CuPt7 [Fm-3m, No. 225], Li atom occupying a Cu lattice site, site fraction 1/4 by HSE06 → density of states within about 0.4 eV of the Fermi level 0.838 states/eV per atom